Simulation summary

Calculations on gaseous VBr3 (name: vanadium tribromide) with ωB97X-D3(BJ) yield a ZPE correction of 0.074 eV.
Calculations on the gas-phase reaction Co(EtCp)2 → Co(EtCp) + EtCp with RPBE//PBE0-D3(BJ) (remark: not checked against measurements; a ground state's spin is unsure) yield a heat of reaction, ΔH, at 298 K of 318.7 kJ/mol.
With LC-ωPBE-D3(BJ)/SMD//B3LYP-D4, we obtain for the aqueous cleavage of the In-O bond of In(OH)2(H2O)-OZn(OH)(H2O)2 (a cluster model of an oxide of In, Ga, Zn or Sn, such as IGZO or ITO) by HF with H3O⁺ (3 further explicit waters, etchant at 1 mol/L, its parts already together, an alternative to the lowest path found, a path on which the metal first binds the new group) (remark: this method missed its lab check; the metal has fewer neighbors than in many solids, so may react far more easily than its film; the metal may hold too few waters; ωB97M-V's barriers on metals are below measured ones; forms with a further bridge, which can be much lower, were left out) a ΔG‡(25 °C, largest rise from reactants or any earlier minimum) of 46.0 kJ/mol.
With HSE06, we obtain for an O vacancy near the interface between amorphous Al2O3 and bixbyite In2O3(001), Al2O3 on top (4.7 Å into the bixbyite In2O3 from interface 1, at a site bonded to 4 In) (remark: one site in one model) an integrated spin density in charge state +1 of 1 μ_B, a shortest In···In separation across the vacancy, charge state +1 of 3.46 Å and a highest Hirshfeld atomic spin density, on In, q = +1 of 0.13 μ_B.
With HSE06 on r²SCAN geometries, we obtain for a Zn atom (bonded to 4 O at 1.97 to 2.02 Å) in melt-quenched amorphous InGaZnO4 (quench rate 270 K/ps) (defect-free quenched configuration #2) (remark: such values missed their lab check; a learned potential made the glass) a QCC C_Q for Zn-67 of 13.5 MHz.
With transition-state theory on rev-vdW-DF2//r²SCAN+rVV10 (no better than guessing on published processes), we obtain for the initial uptake of tetrakis(dimethylamido)hafnium after the inhibitor (dimethylamino)trimethylsilane (100 Pa; a layer with a one-molecule gap in each cell wherever it stays) on bare Mo(110) versus amorphous HfO2 with 6.7 OH per nm² (precursor at 10 Pa) (remark: this method missed its lab check on sticking probabilities; first steps on ideal surfaces, not a film's selectivity; one patch of a glass that a learned potential made; this approach missed its lab check on selectivity; uptake on HfO2 is rough; uptake on Mo(110) may be too high) a log10 of the ratio of the uptake rate on Mo(110) to that on HfO2 at 150 °C of 3.1 and a log10 of the ratio of the uptake rate on Mo(110) to that on HfO2 at 250 °C of 4.3.
With ωB97M-V/SMD//B3LYP-D4 with no outer waters, we obtain for the formation of [Ge(H2PO4)(OH)3(H2O)] from [Ge(OH)4] and H3PO4 in aqueous solution (ligand, in any protonation state: phosphate) (remark: not checked against measurements, and ωB97M-V/SMD's mean absolute error on binding constants is 8.1 log units) a log10 equilibrium constant (25 °C) of -1.5 and a standard Gibbs energy of reaction (Δ_rG°) at 25 °C of 8.6 kJ/mol.
With HSE06 on r²SCAN geometries, we obtain for an In atom (bonded to 6 O at 2.11 to 2.36 Å) in a-In-Zn-O (cation ratio In:Zn = 1:1) (defect-free quenched configuration #3) (remark: such values missed their lab check, which had only other elements; a learned potential made the glass) an indium-115 quadrupolar coupling C_Q of 215 MHz.
Calculations on the point defect Zr(Ga) in CuAu-I ordered In0.5Ga0.5As (In and Ga in alternate (001) planes (the real alloy is mostly random), charge +1, atom: As with 1 Ga at 2.49 Å, 1 Zr at 2.60 Å and 2 In at 2.66 Å, 2.6 Å from the defect) with PBEsol ΔSCF on r²SCAN geometries (remark: such values missed their lab check; one k-point can split like atoms by about 0.3 eV) yield an As 3d core-level binding energy shift from the defect-free crystal of 0.08 eV.
Calculations on the (3 2 -1) surface plane of molybdenum silicide (MoSi2) (C11b structure, unreconstructed, vicinal to (110), third lowest-energy edge termination in PBEsol at midway chemical potentials, whose least coordinated atom is Mo with 5 neighbours, with 1 fewer Si atom per period than the crystal and its terraces would have) with RPBE on rescaled PBEsol geometries (remark: not checked against measurements) yield an electron work function of 3.67 eV.
Calculations on the CsCl-type RuAl(110) / about 10 Å of melt-quenched TiN / CsCl-type RuAl(110) junction (lowest-energy structure of 3 small-cell samples, stack written from bottom to top, close-packed directions parallel) with PBEsol (remark: the same calculation in r2SCAN missed its lab check; a learned potential made the glass) yield a rigid work of separation at the weakest rigid cut of 4.47 J m⁻², a relaxed W_sep, weakest rigid-cut plane of 2.93 J m⁻², a rigid work of separation (between the lower RuAl and the TiN) of 4.46 J/m² and a rigid work of separation (between the TiN and the upper RuAl) of 4.47 J/m².
With r2SCAN, we obtain for an In atom (with a share of the trapped electrons; neighbours O at 2.11, 2.15, 2.17 and 2.31 Å; nearest metal In at 2.97 Å; 2.84 Å from the defect) at interstitial H (charge -1; as a hydroxyl; nearest metals In at 2.4 Å, Zn at 2.6 Å, In at 2.8 Å, In at 2.8 Å and In at 3.1 Å) in amorphous multicomponent oxide with In, Ga and Zn cations in a mole ratio of 4:1:1 (remark: such values missed their lab check, which had only other elements; a learned potential made the glass; metals trap two of the electrons, and in HSE06 such forms are almost never as stable as charge +1; includes a lasting rearrangement of the glass) an indium-115 quadrupolar coupling C_Q of 283 MHz and an electric field gradient asymmetry parameter of 0.22.
Calculations on a free-standing 1.17 nm thick (11-20) film of WC (P-6m2) (8 atomic layers, 300 K, current along [1-100]) with r2SCAN (remark: not checked against measurements; magnetic here, unlike the bulk, perhaps spuriously; functionals differ widely on its moments) yield a ballistic conductance per unit width of 4.22 G₀/nm, a Sharvin conductance per unit area of 0.280 ×10¹⁵ S/m², a ballistic conductance per unit area relative to bulk of 1.06, a ratio of electrical conductivity to that of the bulk for a common constant relaxation time of 0.796 and a G↑/(G↑ + G↓) in the ballistic limit (↑ = majority spin) of 56 %.
With DD-RSH-CAM, we obtain for the point defect Cl(C) in 4H-SiC (at the 2b Wyckoff position with 4 Si nearest neighbours, average distance 1.88 Å) (remark: this charge state isn't settled) a nearest-neighbour Cl–Si distance, charge state -1 of 2.19 Å and an off-center displacement of Cl (charge state -1) of 0.02 Å.
Calculations on the initial uptake of bis(ethylcyclopentadienyl)ruthenium after the inhibitor N,N-dimethylaniline (100 Pa; a full layer wherever it stays) on adsorbate-free Ru(0001) against non-crystalline Si3N4 with 4.3 NH2 and 4.3 NH per square nanometre (10 Pa precursor partial pressure) with transition-state theory on rev-vdW-DF2//r²SCAN+rVV10 (no better than guessing on published processes) (remark: this method missed its lab check on sticking probabilities; first steps on ideal surfaces, not a film's selectivity; one patch of a glass that a learned potential made; the slab has a lower form; this approach missed its lab check on selectivity; uptake on Ru(0001) is rough; uptake on Si3N4 is rough) yield a log10 of the ratio of the uptake rate on Ru(0001) to that on Si3N4 at 150 °C of 10.9, a log10 of the ratio of the uptake rate on Ru(0001) to that on Si3N4 at 250 °C of 8.8 and a log10 of the ratio of the uptake rate on Ru(0001) to that on Si3N4 at 350 °C of 7.4.
Calculations on one palladium atom on an unsupported 1H-MoSe2 monolayer with two neighbouring columns of selenium removed with RPBE on r²SCAN+rVV10 geometries (remark: not checked against measurements; leaving the opening costs more) yield a trans-sheet penetration energy barrier measured from the as-landed position of 0.33 eV.